monoclinic intermetallic CuAl in P2₁/m / DFT (r2SCAN) / reflectance (450 nm) 69 % / reflectance (550 nm) 64 % / reflectance (633 nm) 62 % / reflectance (650 nm) 62 %
orthorhombic intermetallic HfTa₂Ga in Cmcm / DFT (r2SCAN) / reflectance (450 nm) 45 % / reflectance (550 nm) 52 % / reflectance (633 nm) 57 % / reflectance (650 nm) 58 %
MnNiRuAl in F-43m / DFT (r2SCAN) / reflectance (450 nm) 48 % / reflectance (550 nm) 54 % / reflectance (633 nm) 60 % / reflectance (650 nm) 60 %
Au5Zn4Sn in P4/mmm / DFT (r2SCAN) / reflectance (450 nm) 78 % / reflectance (550 nm) 82 % / reflectance (633 nm) 80 % / reflectance (650 nm) 80 %
rhombohedral intermetallic CaSc₃Pd₄ in R3̄m / DFT (r2SCAN) / reflectance (450 nm) 39 % / reflectance (550 nm) 47 % / reflectance (633 nm) 59 % / reflectance (650 nm) 62 %
tetragonal intermetallic Sc₂MgRh₄Ga in P4/mmm / DFT (r2SCAN) / reflectance (450 nm) 42 % / reflectance (550 nm) 45 % / reflectance (633 nm) 60 % / reflectance (650 nm) 61 %
tetragonal intermetallic Rh₂ZnGa in P4/mmm / DFT (r2SCAN) / reflectance (450 nm) 50 % / reflectance (550 nm) 50 % / reflectance (633 nm) 48 % / reflectance (650 nm) 49 %
tetragonal intermetallic YNiCuGa₂ in I4̄m2 / DFT (r2SCAN) / reflectance (450 nm) 41 % / reflectance (550 nm) 49 % / reflectance (633 nm) 54 % / reflectance (650 nm) 58 %